DFT results

formula; space group; case; functional; remark; result
HfZrO4; Pc; Al on Hf's site next to Y on Zr's site, polar orthorhombic phase, Hf and Zr in alternate (001) planes, charge -1, spin 1/2, about C1 symmetry, nucleus: Zr with 7 O at 2.00 to 2.31 Å, 3.2 Å from the atom with the most spin; DD-PBE0 on HSE06 geometries; this charge is never the stable one; "C_Q(⁹¹Zr) 46.0 MHz; spin-up minus spin-down electron count in the atom's Voronoi cell -0.003 electrons"
monoclinic ZrO2; P2_1/c; O–Nb defect pair (O_i–Nb_Zr), charge -2, spin 1/2, about C1 symmetry, nucleus: Zr with 7 O at 2.05 to 2.38 Å, 3.42 Å from the atom with the most spin; DD-PBE0 on HSE06 geometries; not checked against measurements; C_Q(⁹¹Zr) -32.3 MHz